We ran GGA-PBE on PtPdRu₂Si₄ (platinum palladium ruthenium silicide) [Pm] and found that its formation energy is -0.65 eV per atom. We ran rev-vdW-DF2 on Pb4C3Ge [P63mc] and found that its formation energy is 1.25 eV per atom. We ran optB86b-vdW on ordered SrZr₀.₅Ti₀.₅O₃ [Pmna] (remark: doubtful: it includes the strain energy of another functional's geometry) and found that its formation energy is -3.47 eV per atom. When Eu3Pd8CuAs6 [C2/m] is calculated with PBE+U, the formation energy is -0.70 eV per atom.